First-principles data

| Crystal | Symmetry | Case | Method | Remark | Formation energy [eV] |
|---|---|---|---|---|---|
| ScLuS$_2$Br$_2$ | - | neutral Lu on the Sc site (Lu$_\text{Sc}$) in a sheet, 36-atom supercell, referenced to the pure elements | SevenNet-l3i5+D3(BJ) (machine-learned potential) | - | -0.47 |
| SnSi9 | I-4 | neutral Sn interstitial, 30-atom cell, Sn-rich | TPSS | doubtful: it includes the strain energy of another functional's geometry | 4.10 |
| Y4ScP5 | I4/m | neutral P vacancy (next to 2 Sc and 4 Y), 30-atom cell, from the pure elements | HSE | doubtful: it includes the strain energy of another functional's geometry | 3.12 |
| triclinic Ca$_8$Sr$_3$Ba$_3$ | P-1, no. 2 | neutral Ca vacancy defect (Vac$_\text{Ca}$) (next to 4 Ba, 6 Ca and 2 Sr), 28-atom supercell, referenced to the pure elements | r²SCAN | - | 1.09 |
| orthorhombic Cu$_3$Pd$_5$ | Cmmm, no. 65 | neutral Pd vacancy defect (Vac$_\text{Pd}$) (site 3 of 3), supercell size: 32 atoms, chemical potential limit: Pd-rich | MACE-MPA-0 (machine-learned potential) | - | 1.26 |
| tetragonal AgRbBr$_3$ | I4/m, no. 87 | neutral Ag vacancy defect (Vac$_\text{Ag}$) (site 1 of 2), 30-atom supercell, referenced to the pure elements | MACE-MPA-0 (machine-learned potential) | - | 1.42 |
| trigonal ZrHf$_4$S$_8$Te$_2$ | P3m1, no. 156 | neutral S vacancy defect (Vac$_\text{S}$) (site 4 of 8), 45-atom supercell, referenced to the pure elements | rev-vdW-DF2 | doubtful: it includes the strain energy of another functional's geometry | 4.50 |
| monoclinic AlGa$_4$InSb$_6$ | Pm, no. 6 | neutral Ga on the Sb site (Ga$_\text{Sb}$) (site 5 of 6), 24-atom supercell, referenced to the pure elements | optPBE-vdW | doubtful: it includes the strain energy of another functional's geometry | 0.74 |
| monoclinic Ge$_4$Si$_{11}$C | Cm, no. 8 | neutral H interstitial defect (H$_\text{i}$), 32-atom supercell, referenced to the pure elements | MS0 | doubtful: it includes the strain energy of another functional's geometry | -0.40 |
| Cd4Zn4S5Te3 | P3m1 | neutral Zn vacancy (next to 4 Te), 48-atom cell, from the pure elements | r²SCAN | - | 1.91 |
| Sc2S | P63mc | neutral N interstitial, 24-atom cell, Sc-rich | GGA-PBEsol | - | -3.93 |
| orthorhombic Zn$_5$Pd$_6$Mg | Cmmm, no. 65 | neutral Mg on the Zn site (Mg$_\text{Zn}$) (site 3 of 3), 36-atom supercell, referenced to the pure elements | GGA-PBEsol | - | -0.27 |
| trigonal Te | - | neutral Te self-interstitial (Te$_\text{i}$), 27-atom supercell, referenced to the pure elements | MACE-MPA-0 (machine-learned potential) | doubtful: it relaxed to a cell whose proportions differ from the given one's by over 8% | 1.88 |
| CdZn2STe2 | P3m1 | neutral Zn vacancy (next to 4 Te), 24-atom cell, from the pure elements | PET-OMat-S (machine-learned potential) | - | 2.22 |
| PdNb2S6 | C2/m | neutral Pd-on-S antisite (site 2 of 3), 27-atom cell, from the pure elements | HSE | doubtful: it includes the strain energy of another functional's geometry | 1.42 |
| Pb7S2Se2Te3 | C2/m | neutral Te-on-Se antisite, 42-atom cell, from the pure elements | HSE | - | 0.37 |
| trigonal ordered InSe$_{0.875}$S$_{0.125}$ | P3m1, no. 156 | neutral S on the Se site (S$_\text{Se}$) (site 7 of 7), 48-atom supercell, referenced to the pure elements | rVV10 | - | -0.26 |
| trigonal Al$_3$NiCo$_2$ | P3m1, no. 156 | neutral Al vacancy defect (Vac$_\text{Al}$) (next to 6 Al, 3 Co and 3 Ni), 54-atom supercell, referenced to the pure elements | GGA-PBEsol | - | 2.10 |
| monoclinic Nb$_2$LuYO$_8$ | P2, no. 3 | neutral Nb vacancy defect (Vac$_\text{Nb}$) (site 2 of 2), 24-atom supercell, referenced to the pure elements | HSE | doubtful: it includes the strain energy of another functional's geometry | 18.03 |
| cubic AlZrSr$_2$O$_6$ | Fm-3m, no. 225 | neutral Zr vacancy defect (Vac$_\text{Zr}$), 40-atom supercell, referenced to the pure elements | r²SCAN | - | 18.09 |
| tetragonal Al$_4$Pt$_4$Sr$_3$ | I-42m, no. 121 | neutral Pt on the Al site (Pt$_\text{Al}$), 33-atom supercell, referenced to the pure elements | SevenNet-0 (machine-learned potential) | - | 0.38 |
| orthorhombic Ru$_5$Mo$_2$W | Fmm2, no. 42 | neutral B interstitial defect (B$_\text{i}$), 32-atom supercell, referenced to the pure elements | HSE | doubtful: it includes the strain energy of another functional's geometry | -0.33 |
| Mg3Pt3Al2 | P63/mcm | neutral Mg-on-Pt antisite, 32-atom cell, from the pure elements | GGA-PBEsol | - | 1.82 |
| orthorhombic PtRh$_2$Y$_5$ | Fmmm, no. 69 | neutral Y self-interstitial (Y$_\text{i}$), 32-atom supercell, referenced to the pure elements | r²SCAN | - | 2.54 |